PBEsol predicts that orthorhombic Mo8TaW3 [Immm, orthorhombic] has a lowest ω_opt(Γ) (< 0 if imaginary) of 137.1 cm^-1. SOGGA11-X gives Bi-site Pb in rhombohedral Al2BiLaO6 [R3, rhombohedral] (1 in 4) a calculated largest gap near E_F of 3.310 eV, a calculated energy separation between the highest filled and lowest empty states of 2.577 eV, a net magnetic moment of the simulation cell (spin only) of 1 μ_B and a largest local spin magnetic moment μ_spin of 0.287 μ_B. HSE06 gives O-site S in orthorhombic LiORb [Pnma, orthorhombic] (1 in 8) a calculated largest gap near E_F of 3.650 eV and a calculated energy separation between the highest filled and lowest empty states of 3.650 eV. MACE-MPA-0 (machine-learned potential) predicts that orthorhombic Co8Nb3Ta [Imm2, orthorhombic] has a maximum zone-centre vibrational frequency of the computational cell of 297.6 cm^-1 and a mixing energy relative to TaCo2 and NbCo2 in the P63/mmc structure of -1.867 meV per atom. MS-PBEl gives Pb substituting for In (site 1 of 3) in Sr2In3 [C2/m] (1 in 18) (remark: doubtful: it includes the strain energy of another functional's geometry) a substitution energy E_sub of -0.24 eV. r2SCAN predicts that monoclinic S2SbSc4Te [P2/m, monoclinic] has a mean atomic volume of 21.3 A^3/atom. r2SCAN predicts that the (110) surface of MnFeAs [F-43m] (9.6 Å film) (remark: doubtful) has a surface energy γ of 1.31 J/m^2. PBEsol gives a neutral O self-interstitial in orthorhombic NaO6SrTa2 [Cmmm, orthorhombic] (30-atom cell, from the pure elements) an E_f of -0.91 eV. PBEsol predicts that tetragonal AuIn4Ni(101) [P4/mmm, tetragonal] (3.7 Å film) has an electron work function of 4.06 eV. optPBE-vdW gives a (110) film of Mn2As (about 8 Å thick) (remark: doubtful) an electron work function of 4.59 eV. MACE-MPA-0+D3(BJ) (machine-learned potential) gives orthorhombic Ca2Ga2O5 [Ima2, orthorhombic] a mean atomic volume of 12.3 A^3/atom. r2SCAN gives MgYGaS4 [Imma] a unit-cell parameter a of 7.537 Å, a lattice parameter b of 7.550 Å and a unit-cell parameter c of 10.63 Å. r2SCAN predicts that monoclinic BCo2HfRu [P2/m, monoclinic] has a unit-cell parameter a of 3.870 Å, a lattice parameter b of 3.870 Å and a unit-cell parameter c of 4.055 Å. r2SCAN predicts that trigonal BeTe4Zn3 [P3m1, trigonal] has a unit-cell parameter a of 4.235 Å and a unit-cell parameter c of 13.98 Å. PBEsol gives a neutral La antisite on the Au site (site 1 of 3) in tetragonal Au4GaLa2Si3 [P-4m2, tetragonal] (30-atom cell, from the pure elements) an E_f of 1.78 eV. r2SCAN gives orthorhombic Sn2YZn2(001) [Cmcm, orthorhombic] (4.3 Å film) an electron work function of 4.35 eV. rVV10 gives a two-dimensional crystal of monoclinic S7Se3Sn3Zr2 [Cm, monoclinic] (1 layer) a cleavage energy of 0.35 J/m^2. PBEsol predicts that Si-site Zn in rhombohedral NiSiTa [R-3m, rhombohedral] (1 in 8) has a substitution energy E_sub of 1.17 eV. PBEsol gives a neutral Y antisite on the Hf site in tetragonal GeHfY [P4/nmm, tetragonal] (24-atom cell) a density of states N(E) averaged over approximately E_F ± 0.4 eV of 0.817 states/eV per atom. r2SCAN+SOC gives cubic GaMn2Mo(110) [Fm-3m, cubic] (4.1 Å film) (remark: doubtful) a density of states N(E) averaged over approximately E_F ± 0.2 eV of 0.906 states/eV per atom, a largest local spin magnetic moment μ_spin of 3.769 μ_B and a maximum absolute local orbital moment of 0.006 μ_B. N12 predicts that hexagonal B2V has a density of states N(E) averaged over approximately E_F ± 0.4 eV of 0.409 states/eV per atom. HSE06 gives Zr-site W in Ruddlesden-Popper Ba2O4Zr [I4/mmm, tetragonal] (1 in 5) (remark: doubtful: it includes the strain energy of another functional's geometry) a substitution energy E_sub of 5.43 eV. HSE06 gives Yb2GdIn3 [P-3m1] a density of states N(E) averaged over approximately E_F ± 0.4 eV of 0.420 states/eV per atom, a degree of spin polarisation around E_F of 2.68 % and a largest local spin magnetic moment μ_spin of 7.177 μ_B. PET-MAD-S 1.6 (machine-learned potential) gives Al substituting for Pb (site 1 of 5) in Pb5Sn2S5Se2 [Cm] (1 in 15) a substitution energy E_sub of -0.13 eV. r2SCAN gives a neutral S vacancy (next to 1 Cu, 1 Ga and 2 Mn) in CuMnGaS3 [P1] (36-atom cell) a net magnetic moment of the simulation cell (spin only) of 0.000 μ_B and a largest local spin magnetic moment μ_spin of 4.329 μ_B. PET-OMAD-S (machine-learned potential) predicts that rhombohedral Pd3SSeTl2 [R3m, rhombohedral] has a polycrystalline shear wave velocity of 1.440 km s⁻¹ and a Debye temperature derived from elastic moduli of 178.3 K. rVV10 gives a two-dimensional crystal of monoclinic Cu2S5Sb2 [C2/m, monoclinic] (2 layers) an electron work function of 5.99 eV. r2SCAN predicts that beta-Ti3Au [Pm-3n] has a density of states N(E) averaged over approximately E_F ± 0.4 eV of 0.992 states/eV per atom. r2SCAN gives half-Heusler PtScSn(110) (11.2 Å film) an electron work function of 3.98 eV. r2SCAN+SOC gives trigonal BaInSrZn6 [P3m1, trigonal] a formation enthalpy of -0.22 eV atom⁻¹. LDA predicts that monoclinic As2Ba5 [C2/c, monoclinic] (remark: doubtful: it includes the strain energy of another functional's geometry) has a formation enthalpy of -0.76 eV atom⁻¹. PBEsol gives Fe-site Mn in monoclinic AlFeLa2O6 [C2/m, monoclinic] (1 in 4) (remark: not the ground state) a net magnetic moment of the simulation cell (spin only) of 13 μ_B and a largest local spin magnetic moment μ_spin of 3.743 μ_B.